DFT results

r²SCAN molecular dynamics predicts that one impact of a neutral 15 eV Ar atom on Si(100)-(2×1):Cl with one Cl per dimer Si atom (incident along the normal, aimed at a point 0.1 Å from the highest Si atom, on a line that passes 0.75 Å from Cl 1.9 Å above the top and 0.10 Å from Si at the top, slab at 0 K, depths below the host's highest atom, negative above it) (remark: one trajectory, not a mean) has an E_kin of the slab at 58 fs of 9.75 eV, an E_kin of the slab at 99.9 fs of 6.04 eV, an E_kin of the slab at 183.9 fs of 3.99 eV, an E_kin of the slab at 267.9 fs of 4.94 eV, an E_kin of the slab at 351.9 fs of 4.04 eV and an E_kin of the slab at 435.9 fs of 3.24 eV.

r²SCAN molecular dynamics predicts that one impact of a neutral 25 eV Cl atom on pristine W(110) (0° off normal, aimed 0.1 Å from the uppermost W, initial line of flight 0.10 Å from top W and 1.48 Å from W at depth 2.1 Å, T_sub = 0 K, depth w.r.t. the uppermost host atom (+ below, − above)) (remark: one trajectory, not a mean) has an E_kin of the slab at 0.7 fs of 0.00 eV, an E_kin of the slab at 5.9 fs of 0.00 eV, an E_kin of the slab at 11 fs of 0.01 eV, an E_kin of the slab at 16.3 fs of 0.04 eV, an E_kin of the slab at 20.4 fs of 2.78 eV and an E_kin of the slab at 27.4 fs of 11.99 eV.